r²SCAN predicts that the V5MoFe2(110) surface (I4/mmm) (top layer V2Fe2, then V3Mo and, on the other side, top layer V3Mo, then V2Fe2) has a γ_avg of 2.66 J/m2 and a mean direction-averaged surface stress (tensile positive) of 1.5 N/m.

r2SCAN+rVV10 with HSE06 band edges gives N on S's site in 1T-PtS2 (P-3m1) a number of unpaired electrons in the 0 charge state of 1 and a number of unpaired electrons in the -1 charge state of 0.00.